Computed values

potassium cadmium antimonide (KCdSb) [P4/nmm], Sb-site Ge (GeSb), substituted fraction x = 1/8 / DFT (LDA) / computed gap between the highest occupied and lowest unoccupied levels: 0.000 eV
ordered In₀.₄Ga₀.₆As [P1], neutral interstitial As (Asᵢ), supercell size: 30 atoms / DFT (PBEsol) (remark: doubtful: the moment doesn't fit the electron count, so bands are partly filled on this k-mesh) / computed gap between the highest occupied and lowest unoccupied levels: 0.000 eV
indium aluminum nitride (In₂AlN₃) [P3m1], Al-site Hg (HgAl), substituted fraction x = 1/4 / DFT (r2SCAN) / computed gap between the highest occupied and lowest unoccupied levels: 0.000 eV
2H-WS₂, neutral W-site vacancy (VW), supercell size: 24 atoms / hybrid DFT (HSE06) (remark: doubtful) / computed gap between the highest occupied and lowest unoccupied levels: 0.200 eV
SnSSe [P3m1], Se-site P (PSe) (site 1 of 5), 6.67% P-doped / DFT (LDA) (remark: doubtful: it relaxed to a cell whose proportions differ from the given one's by over 8%) / computed gap between the highest occupied and lowest unoccupied levels: 0.000 eV
WMoSSe₃ [P3m1], neutral interstitial Mo (Moᵢ), supercell size: 24 atoms / rVV10 (remark: doubtful: the cells may differ in a second way, such as a distortion that only some of them made, so their differences needn't come from the stated change) / computed gap between the highest occupied and lowest unoccupied levels: 0.000 eV
SnPb₅S₄Se₂ [P2/m], neutral Sn-on-Se antisite defect (SnSe) (site 1 of 2), supercell size: 24 atoms / DFT (r2SCAN) / computed gap between the highest occupied and lowest unoccupied levels: 0.000 eV
gallium antimonide (GaSb) [P3m1], neutral H interstitial (Hᵢ), supercell size: 36 atoms / DFT (PBEsol) / computed gap between the highest occupied and lowest unoccupied levels: 0.000 eV
Bi4Se3Te3 [Cm], Ge substituting for Bi (site 3 of 4), 1 in 12 / PBEsol+D3(BJ) (remark: doubtful: the moment doesn't fit the electron count, so bands are partly filled on this k-mesh) / computed gap between the highest occupied and lowest unoccupied levels: 0.000 eV
ordered InP₀.₅Sb₀.₅ [Pmm2], Sb-site Te (TeSb) (site 1 of 4), 12.5% Te-doped / DFT (PBEsol) / computed gap between the highest occupied and lowest unoccupied levels: 0.000 eV
ordered WS₁.₇₅Te₀.₂₅ [P3m1], W-site Bi (BiW) (site 2 of 4), 8.33% Bi-doped / DFT (LDA) / computed gap between the highest occupied and lowest unoccupied levels: 0.000 eV
Al₈P₂As₃Sb₃ [P3m1] / DFT (PBE) / computed gap between the highest occupied and lowest unoccupied levels: 0.135 eV
KMo3Te3 [P63/m] / hybrid DFT (HSE06) / computed gap between the highest occupied and lowest unoccupied levels: 0.000 eV
ordered Si₀.₅Ge₀.₅ [Pmna], Ge-site P (PGe), doped with 25% phosphorus and biaxially strained by -3% in the (001) plane / DFT (PBEsol) / computed gap between the highest occupied and lowest unoccupied levels: 0.000 eV
tin germanide (Sn₅Ge₇) [C2] / DFT (PBEsol) / computed gap between the highest occupied and lowest unoccupied levels: 0.000 eV
gold copper oxide (AuCuO) [Cmme], Cu-site Co (CoCu), substituted fraction x = 1/8 / PBE+U / computed gap between the highest occupied and lowest unoccupied levels: 0.000 eV
GeSi₅ [Cm], Si-site As (AsSi) (site 1 of 10), substituted fraction x = 1/30 / DFT (LDA) / computed gap between the highest occupied and lowest unoccupied levels: 0.000 eV
BiSb3Te6 [Cm] / HSEsol / computed gap between the highest occupied and lowest unoccupied levels: 0.196 eV
Ge7Si3 [Imm2], neutral Si vacancy (next to 2 Ge and 2 Si), 30-atom cell / DFT (PBEsol) / computed gap between the highest occupied and lowest unoccupied levels: 0.000 eV
GaAlAsSb [R3m], neutral Al-site vacancy (VAl), supercell size: 28 atoms / DFT (PBE) / computed gap between the highest occupied and lowest unoccupied levels: 0.000 eV
Ga₃PAsSb [Imm2], Ga-site Cd (CdGa) (next to 2 P and 2 Sb), substituted fraction x = 1/15 / PBE+D4 / computed gap between the highest occupied and lowest unoccupied levels: 0.000 eV
ordered HgSe₀.₄Te₀.₆ [Cm], Hg-site Cd (CdHg) (site 5 of 5), substituted fraction x = 1/15 / PBE+D3(BJ) / computed gap between the highest occupied and lowest unoccupied levels: 0.000 eV
SnSi [Pmma], Ga substituting for Si, 25% Ga / LDA+SOC / computed gap between the highest occupied and lowest unoccupied levels: 0.000 eV
GaAl₃P₂As₂ [P1], Al-site Ti (TiAl) (next to 1 As and 3 P), substituted fraction x = 1/12 / PBEsol0 / computed gap between the highest occupied and lowest unoccupied levels: 2.362 eV / total spin moment per cell: 1 μ_B / maximum atom-resolved spin moment: 0.847 μ_B